Calculated properties

[MGGAC] HfCrAs in P-62m, no. 189: electronic density of states near the Fermi level (within about 0.4 eV) = 0.779 states/eV per atom